manganese cobalt silicide MnCoSi4 (#64) | DFT (r2SCAN) | net magnetization 0.00 μB per atom
zirconium sulfide Zr2S3 (#166) | r2SCAN+rVV10 | plasma frequency along the a axis 3.57 eV | ω_p (E ∥ b) 3.57 eV | c-axis plasma frequency 0.97 eV | largest plasma energy ħω_p along any direction 3.57 eV
Mg2AsN3 (#36) | hybrid DFT (HSE06) | calculated band gap 4.10 eV
platinum gallium oxide Pt2Ga2O7 (#10) | DFT (r2SCAN) | theoretical density 8.77 g cm⁻³ | E_compound − E_competing phases 10 meV atom⁻¹ | E_coh 4.64 eV per atom